Crystal & System & Functional & Remark & Mean reaction energy per molecule [eV] \\
\hline
OH/H2O-terminated GaN(0001), with OH on 3/4 and H2O on 1/4 of the topmost Ga atoms & full inhibitor layer of aniline (bound by aniline + OH* → C6H6N* + H2O), grafting density 2.9 molecules/nm², 1.05 nm² simulation cell & rev-vdW-DF2//r2SCAN+rVV10 & r2SCAN+rVV10 missed its lab check on layers' densities and losses; sensitive to the site; some protons have moved; the slab has a lower form; this layer may not form & 0.12 \\